Computed values

Calculations on the third transition state for Ga–P bond cleavage in Ga(OH)₂(H₂O)-PH₂ (GaP cluster model) by HF in water (4 further explicit waters, etchant at 1 mol/L, a path on which the metal first binds the new group; at this point: Ga-P breaks) with B3LYP-D4/C-PCM yield an internuclear distance of the scissile Ga–P bond to the leaving group of 3.055 Å and an absolute value of the imaginary frequency of 50 cm-1.